DFT results

formula  symmetry  method  phonon energy below which half of the resistivity at 77 K lies [meV]
Sc3Se2S2  C2/m  r²SCAN  20
TaNbC2  P4/mmm  PBEsol+SOC  17
hexagonal Al5W  P6_322  PBEsol+SOC  16
orthorhombic Pt2LaCa  Amm2  PBEsol+SOC  8.9
tetragonal Nb4N5  I4/m  r²SCAN  5.7
La2Rh2In  P4/mbm  r²SCAN  7.2
A15 PtMo3  Pm-3n  PBEsol+SOC  9.6
orthorhombic RhZr3  Cmcm  r²SCAN  12
hexagonal InAuLa  P-62m  PBEsol+SOC  8.9
epsilon-SnCu3  Pmmn  PBEsol+SOC  12
Pd3In  Pm-3m  r²SCAN  12
Sc4PdPt2Zn  R-3m  PBEsol+SOC  6.2
cubic Dy4Sb3  I-43d  r²SCAN  8.9
tetragonal Nb3Si  -  PBEsol  16
orthorhombic CoLuC2  Amm2  r²SCAN  15
tetragonal Au3RhHf2  P4mm  PBEsol+SOC  7.7
cubic Mo2WV  Fm-3m  PBEsol+SOC  23
tetragonal PtCaSi3  I4mm  PBEsol+SOC  15
tetragonal Sn7Ir5  I4mm  PBEsol+SOC  10
tetragonal BiBa2  I4/mmm  r²SCAN  5.1
tetragonal Al3Au4  I4/mmm  PBEsol+SOC  4.5
monoclinic Pt3Si  -  r²SCAN  10
tetragonal Rh3MgSc2  P4/mmm  r²SCAN  15
monoclinic ordered TiGe0.25Si0.75  P2_1/m  r²SCAN  22
orthorhombic GaPdSc  Pnma  r²SCAN  5.6
orthorhombic AlGaZnHf  Pmmm  r²SCAN  15
trigonal Y2SrSe3  P-3m1  r²SCAN  10
cubic Al2Ni6Dy3  Im-3m  r²SCAN  13
orthorhombic Al3Ni2La  Cmcm  r²SCAN  12
Zr2ZnN  Cmcm  r²SCAN  12
monoclinic GaPt2Ca2  C2/c  r²SCAN  11
monoclinic Al3Ag5  C2/m  r²SCAN  9.7